Simulation summary

the reaction Rh(acac)(cod)* → Rh(cyclo[CH2CH2CHCHCH2CHCHCH])(acac)* + H* on Rh(111) precovered with 5.1 O per nm² (1.57 nm² cell, acac: acetylacetonate, cod: 1,5-cyclooctadiene) was studied in optB88-vdW//rev-vdW-DF2 (remark: the same calculation in rev-vdW-DF2 missed its lab check on clean surfaces' barriers), where its activation energy from the adsorbed reactant equals 1.10 eV and its ΔΔE_TS (covered − clean, each vs. gas phase) equals 0.95 eV.
the reaction (CH3)2NNH2* → CH3N(CH2)NH2* + H* on Ru(0001) precovered with 2.5 acac per nm² (1.59 nm² cell, acac: acetylacetonate) was studied in rev-vdW-DF2 (remark: this method missed its lab check on clean surfaces' barriers), where its activation energy from the adsorbed reactant equals 0.41 eV.